Computed values

methylated amorphous SiO$_{2}$ with 2.8 × 10¹⁴ Si-CH$_{3}$/cm² and 1.4 × 10¹⁴ OH/cm² (SiOCH model), reaction C4H12NSi* + H2 → C4H13NSi + H* at a full inhibitor layer of bis(dimethylamino)dimethylsilane (bound by SiMe2(NMe2)2 + H* → SiC4H12N* + C2H7N; 0.7 per nm²), 1.45 nm² cell, gas at 10 Pa by transition-state theory on r²SCAN+rVV10 (remark: this method missed its lab check on layers' densities and losses; one patch of a glass that a learned potential made; the slab may have a lower form) → log10 of the net rate per site in s⁻¹ at 150 °C, ignoring competing reactions -28.3, log10 of the net rate per site in s⁻¹ at 250 °C, ignoring competing reactions -22.5, log10 of the net rate per site in s⁻¹ at 350 °C, ignoring competing reactions -18.5, log10 of the net rate per site in s⁻¹ at 450 °C, ignoring competing reactions -15.6
amorphous Si3N4 with 4.3 NH2 and 4.3 NH per nm², reaction PhCOOH → C7H5O2* + H* (by O-H scission, opening one of the surface's Si-N bonds; PhCOOH = benzoic acid), 1.16 nm² cell, gas at 10 Pa by transition-state theory on rev-vdW-DF2//r²SCAN+rVV10 (remark: this method missed its lab check on sticking probabilities; its edge-sharing tetrahedra may be unusually reactive; one patch of a glass that a learned potential made; the product can fall back, so it assumes a further step that takes 1 s; the saddle covers only part of the step; the slab has a lower form; with estimated vibrations) → log10 of the net rate per site in s⁻¹ at 150 °C, ignoring competing reactions -0.3, log10 of the net rate per site in s⁻¹ at 250 °C, ignoring competing reactions -3.0, log10 of the net rate per site in s⁻¹ at 350 °C, ignoring competing reactions -4.8, log10 of the net rate per site in s⁻¹ at 450 °C, ignoring competing reactions -6.1